{"compound": "GaInZnO4", "space_group": "#160", "system": "indium-site aluminum, ordered crystal model, 1E20/cm3 uncharged defects, 300 K, relaxation-time approx.", "method": "PBEsol (partly with r2SCAN force constants) + T-matrix and Boltzmann transport", "remark": "the same calculation in r2SCAN missed its lab check; the real, disordered material conducts heat much less well", "phonon frequency (below which 50% of the heat is carried) [THz]": 1.6, "phonon mean free path (below which 50% of the heat is carried) [nm]": 210}
{"compound": "4H-SiC", "system": "carbon-site tellurium, 4H structure, k site of the C sublattice, defect charge +2, 1e20 defects per cm³, BTE-RTA at 300 K, phonon-carrier scattering excluded", "method": "HSE06 (partly with r2SCAN force constants) + T-matrix and Boltzmann transport", "remark": "the same calculation in r2SCAN missed its lab check on dopants that give free carriers; the defect's scattering is probably a little low; from a small supercell, whose images affect the defect strongly", "phonon frequency (below which 50% of the heat is carried) [THz]": 2.6, "phonon mean free path (below which 50% of the heat is carried) [nm]": 710}
{"compound": "C", "space_group": "Fd-3m", "system": "V on C's site, charge +1, V relaxed off the site, no free-carrier scattering, 1e20 defects/cm³, 300 K, relaxation-time approximation", "method": "HSE06 (partly with r2SCAN force constants) + T-matrix and Boltzmann transport", "remark": "the same calculation in r2SCAN missed its lab check on dopants that give free carriers; from a small supercell, whose images affect the defect strongly", "phonon frequency (below which 50% of the heat is carried) [THz]": 4.8, "phonon mean free path (below which 50% of the heat is carried) [nm]": 2400}
{"compound": "GaN", "system": "gallium-site molybdenum, charge state +1, 2 unpaired electrons, free-carrier scattering neglected, defect concentration 1 × 10²⁰ cm⁻³, T = 300 K, RTA", "method": "PBEsol (partly with r2SCAN force constants) + T-matrix and Boltzmann transport", "remark": "the same calculation in r2SCAN missed its lab check on dopants that give free carriers; the defect's scattering is probably a little low; leaves out scattering by the defect's spin or reorientation; from a small supercell, whose images affect the defect strongly", "phonon frequency (below which 50% of the heat is carried) [THz]": 2.2, "phonon mean free path (below which 50% of the heat is carried) [nm]": 590}
{"compound": "cubic BN", "system": "interstitial phosphorus atom, q = +3, defect density 1×10²⁰ cm⁻³, RTA at 300 K, without phonon-carrier scattering", "method": "PBEsol (partly with r2SCAN force constants) + T-matrix and Boltzmann transport", "remark": "the same calculation in r2SCAN missed its lab check on dopants that give free carriers; the defect's scattering is probably a little low; from a small supercell, whose images affect the defect strongly", "phonon frequency (below which 50% of the heat is carried) [THz]": 5.0, "phonon mean free path (below which 50% of the heat is carried) [nm]": 770}
{"compound": "α-Al2O3", "space_group": "#167", "system": "aluminum-site niobium, charge state -1, 3 unpaired electrons, free-carrier scattering neglected, defect concentration 1 × 10²⁰ cm⁻³, T = 300 K, RTA", "method": "HSE06 (partly with r2SCAN force constants) + T-matrix and Boltzmann transport", "remark": "the same calculation in r2SCAN missed its lab check on dopants that give free carriers; the defect's scattering is probably a little low; leaves out scattering by the defect's spin or reorientation", "phonon frequency (below which 50% of the heat is carried) [THz]": 3.9, "phonon mean free path (below which 50% of the heat is carried) [nm]": 43}
{"compound": "GaP", "system": "phosphorus-site antimony, neutral defects, 1 × 10²⁰ cm⁻³, 300 K, RTA", "method": "HSE06 (partly with r2SCAN force constants) + T-matrix and Boltzmann transport", "remark": "the same calculation in r2SCAN missed its lab check", "phonon frequency (below which 50% of the heat is carried) [THz]": 1.6, "phonon mean free path (below which 50% of the heat is carried) [nm]": 450}
{"compound": "wurtzite AlN", "space_group": "P63mc", "system": "Cr on Al's site, charge +1, 2 unpaired electrons, no free-carrier scattering, 1e20 defects/cm³, 300 K, relaxation-time approximation", "method": "PBEsol (partly with r2SCAN force constants) + T-matrix and Boltzmann transport", "remark": "the same calculation in r2SCAN missed its lab check on dopants that give free carriers; the defect's scattering is probably a little low; leaves out scattering by the defect's spin or reorientation", "phonon frequency (below which 50% of the heat is carried) [THz]": 3.7, "phonon mean free path (below which 50% of the heat is carried) [nm]": 430}